Calculated properties

Q: What does PBE give for Nb3ZrHfN5 (Imm2)?
A: The density of states within about 0.2 eV of the Fermi level is 0.400 states/eV per atom.

Q: What does r2SCAN give for tantalum nitride (P6_3mc)?
A: The density of states within about 0.2 eV of the Fermi level is 0.174 states/eV per atom.